Calculated properties

At the ωB97M-V//ωB97X-D3(BJ) level, the gas-phase dissociation Co(vtms)(CO)(NO)⁺ (rearranged) → Co(vtms)(NO)⁺ + CO (vtms: vinyltrimethylsilane) (remark: not checked against measurements; far from the other functionals; spin-contaminated; a ground state's spin is unsure) shows a dissociation energy at 0 K of 0.81 eV.
At the ωB97M-V//ωB97X-D3(BJ) level, the gas-phase dissociation Pd(OH)(hfac)⁻ → Pd(OH) + hfac⁻ (hfac: hexafluoroacetylacetonato) (remark: not checked against measurements) shows a dissociation energy at 0 K of 1.74 eV.
At the ωB97M-V//ωB97X-D3(BJ) level, the gas-phase dissociation Co(iPr-amd)2⁺ → Co(iPr-amd) + iPr-amd⁺ (rearranged) (iPr-amd: N,N'-diisopropylacetamidinato) (remark: not checked against measurements) shows a dissociation energy at 0 K of 3.14 eV.
According to ωB97M-V//ωB97X-D3(BJ), the gas-phase dissociation SeCl(OSiMe3)⁺ → SeCl + OSiMe3⁺ (rearranged) (remark: not checked against measurements) has a dissociation energy at 0 K of 0.58 eV.
According to ωB97M-V//ωB97X-D3(BJ), the gas-phase dissociation InCp3⁻ (rearranged) → InCp2⁻ + Cp (remark: not checked against measurements) has a dissociation energy at 0 K of 0.46 eV.
According to ωB97M-V//ωB97X-D3(BJ), the gas-phase dissociation NiCl2(tmeda)⁻ (rearranged) → NiCl2⁻ + tmeda (tmeda: tetramethylethylenediamine) (remark: not checked against measurements) has a dissociation energy at 0 K of 0.46 eV.
At the ωB97M-V//ωB97X-D3(BJ) level, the gas-phase dissociation BMe2(hfac)⁻ → BMe(hfac) + CH3⁻ (hfac: hexafluoroacetylacetonato) (remark: not checked against measurements) shows a dissociation energy at 0 K of 3.90 eV.
At the ωB97M-V//ωB97X-D3(BJ) level, the unimolecular decomposition VCl3(NiPr2)⁻ → Cl + VCl2(NiPr2)⁻ in vacuum (remark: not checked against measurements) shows a dissociation energy at 0 K of 4.36 eV.